* amorphous SiO<sub>2</sub> surface bearing 4.1 OH groups per nm², reaction [CH3O3S]* + HfCp(NMe2)3 → NMe2* + [CH3O3S]Hf(C5H5)(NMe2)2 (HfCp(NMe2)3 = (cyclopentadienyl)tris(dimethylamido)hafnium) at a full inhibitor layer of methanesulfonic acid (bound by MeSO3H + OH* → CH3SO3* + H2O; 3.4 per nm²), less one molecule per cell,, 1.45 nm² cell, gas at 10 Pa: transition-state theory on ωB97M-V//r2SCAN+rVV10 (remark: not checked against measurements; one patch of a glass that a learned potential made; the slab has a lower form; with estimated vibrations) log10 of the site-normalised net rate (s⁻¹) at 150 °C, parallel reactions not considered -3.7, log10 of the site-normalised net rate (s⁻¹) at 250 °C, parallel reactions not considered -4.3, log10 of the site-normalised net rate (s⁻¹) at 350 °C, parallel reactions not considered -4.6
* clean Ru(0001), reaction Hf(NMe2)4 → Hf(NMe2)3* + NMe2* (Hf(NMe2)4 = tetrakis(dimethylamido)hafnium) at a full inhibitor layer of aniline (bound by aniline → C6H6N* + ½ H2; 1.9 per nm²), 1.57 nm² cell, gas at 10 Pa: transition-state theory on rev-vdW-DF2//r2SCAN+rVV10 (remark: not checked against measurements; from a constrained structure, not a true saddle; with estimated vibrations) log10 of the site-normalised net rate (s⁻¹) at 150 °C, parallel reactions not considered -13.5, log10 of the site-normalised net rate (s⁻¹) at 250 °C, parallel reactions not considered -12.2, log10 of the site-normalised net rate (s⁻¹) at 350 °C, parallel reactions not considered -11.4
* amorphous Si<sub>3</sub>N<sub>4</sub>, surface groups: 4.3 NH<sub>2</sub>/nm² + 4.3 NH/nm², reaction C2F3O2* + H* → CHF3 + CO2* at a full inhibitor layer of CF3COOH (bound by CF3COOH + NH2* → C2O2F3* + NH3; 3.4 per nm²), 1.16 nm² cell: transition-state theory on r2SCAN+rVV10 (remark: this method missed its lab check on layers' densities and losses; its edge-sharing tetrahedra may be unusually reactive; one patch of a glass that a learned potential made; the loss may only thin the layer; the slab has a lower form) log10 of the site-normalised net rate (s⁻¹) at 150 °C, parallel reactions not considered -20.6, log10 of the site-normalised net rate (s⁻¹) at 250 °C, parallel reactions not considered -14.0, log10 of the site-normalised net rate (s⁻¹) at 350 °C, parallel reactions not considered -9.6, log10 of the site-normalised net rate (s⁻¹) at 450 °C, parallel reactions not considered -6.4
* clean W(110), reaction HfCl4 → HfCl3* + Cl* at a full inhibitor layer of 3-hexyne (bound by hexyne → C6H9* + ½ H2; 3.4 per nm²), less one molecule per cell,, 1.48 nm² cell, gas at 10 Pa: transition-state theory on optB88-vdW//r2SCAN+rVV10 (remark: not checked against measurements; from a constrained structure, not a true saddle; the top may be a constrained point on the way into the layer; with estimated vibrations) log10 of the site-normalised net rate (s⁻¹) at 150 °C, parallel reactions not considered 3.5, log10 of the site-normalised net rate (s⁻¹) at 250 °C, parallel reactions not considered 1.7, log10 of the site-normalised net rate (s⁻¹) at 350 °C, parallel reactions not considered -0.8
* clean TiN(100), reaction Mo(PhEt)2 → Mo(PhEt)* + PhEt* (Mo(PhEt)2 = bis(ethylbenzene)molybdenum) at a full inhibitor layer of aniline (bound by aniline → C6H6N* + ½ H2; 4.5 per nm²), 1.78 nm² cell, gas at 10 Pa: transition-state theory on r2SCAN+rVV10 (remark: not checked against measurements; a structure isn't fully relaxed; a surface atom is drawn up, over an unknown barrier; from a constrained structure, not a true saddle; its electronic state is in doubt; the final products' energy is unknown; with estimated vibrations) log10 of the site-normalised net rate (s⁻¹) at 150 °C, parallel reactions not considered -57.5, log10 of the site-normalised net rate (s⁻¹) at 250 °C, parallel reactions not considered -46.9, log10 of the site-normalised net rate (s⁻¹) at 350 °C, parallel reactions not considered -39.6
* amorphous Al<sub>2</sub>O<sub>3</sub> surface bearing 7.2 OH groups per nm², reaction O-H* + Mo(MeCp)(CO)2(NO) → O-Mo(CO)2(NO)* + MeCpH (Mo(MeCp)(CO)2(NO) = dicarbonyl(methylcyclopentadienyl)(nitrosyl)molybdenum) at a full inhibitor layer of acetylacetone (enol) (bound by Hacac + OH* → C5H7O2* + H2O; 3.6 per nm²), 1.11 nm² cell, gas at 10 Pa: transition-state theory on rev-vdW-DF2//r2SCAN+rVV10 (remark: not checked against measurements; a surface atom is drawn up, over an unknown barrier; an unconfirmed saddle; one patch of a glass that a learned potential made; the slab has a lower form; with estimated vibrations) log10 of the site-normalised net rate (s⁻¹) at 150 °C, parallel reactions not considered -29.4, log10 of the site-normalised net rate (s⁻¹) at 250 °C, parallel reactions not considered -24.2, log10 of the site-normalised net rate (s⁻¹) at 350 °C, parallel reactions not considered -20.7
* clean Cu(111), reaction Hf(NMe2)4 → C8H23HfN4* + H* (by C-H scission; Hf(NMe2)4 = tetrakis(dimethylamido)hafnium) at a full inhibitor layer of butylphosphonic acid (bound by BuPO3H2 → PC4H10O3* + ½ H2; 5.4 per nm²), 1.48 nm² cell, gas at 10 Pa: transition-state theory on optB88-vdW//r2SCAN+rVV10 (remark: not checked against measurements; a surface atom is drawn up, over an unknown barrier; from a constrained structure, not a true saddle; the final products' energy is unknown; with estimated vibrations) log10 of the site-normalised net rate (s⁻¹) at 150 °C, parallel reactions not considered -37.9, log10 of the site-normalised net rate (s⁻¹) at 250 °C, parallel reactions not considered -31.7, log10 of the site-normalised net rate (s⁻¹) at 350 °C, parallel reactions not considered -27.4
* amorphous HfO2 with 6.7 OH per nm², reaction [C4H9S]* + HfCp(NMe2)3 → NMe2* + [C4H9S]Hf(C5H5)(NMe2)2 (HfCp(NMe2)3 = (cyclopentadienyl)tris(dimethylamido)hafnium) at a full inhibitor layer of butanethiol (bound by BuSH + OH* → C4H9S* + H2O; 3.3 per nm²), 1.19 nm² cell, gas at 10 Pa: transition-state theory on optB88-vdW//r2SCAN+rVV10 (remark: not checked against measurements; from a constrained structure, not a true saddle; one patch of a glass that a learned potential made; with estimated vibrations) log10 of the site-normalised net rate (s⁻¹) at 150 °C, parallel reactions not considered -8.4, log10 of the site-normalised net rate (s⁻¹) at 250 °C, parallel reactions not considered -7.5, log10 of the site-normalised net rate (s⁻¹) at 350 °C, parallel reactions not considered -6.8